Computed values

* CdBiS2Br (space group C2/m), (010) surface, 8.0 Å film: r2SCAN surface energy 0.34 J/m2